[PBEsol ΔSCF on r2SCAN+rVV10 geometries] hydroxylated monoclinic HfO2(-111), with 2.3 terminal OH and 2.3 bridging OH per nm², F atom (bonded to Ta, and to Hf of the surface; F-Ta 2.19 Å, F-surface Hf 2.10 Å) of intact adsorbed TaF5, coverage 0.76 per nm² (remark: not checked against measurements; partly dissociated, with a bond stretched by over 18%; a bond of the surface opens): F 1s BE shift from the 5-atom average of F bonded to Ta in gas-phase TaF5 = -3.05 eV